r2SCAN+D3(BJ)-ATM run on (1 0 0)-oriented PdLaGe2Si surface (space group I4mm), 4.4 Å film finished: surface formation energy = 1.1 J/m2